[r²SCAN+rVV10] otherwise Cl-terminated Si(001)-(2×1), reaction AlCl3(g) → AlCl2* + Cl* (dissociative adsorption) at the two atoms of one dimer (bare Si and bare Si), 2.36 nm² supercell: change in the cell's outward dipole (at the transition state, from the surface before the step) = -0.19 e Å, Hirshfeld charge of the reacting Al atom (at the transition state) = 0.36 e, Hirshfeld charge of the reacting Cl atom (at the transition state) = -0.06 e, change in the cell's outward dipole (with the products adsorbed, from the surface before the step) = -0.14 e Å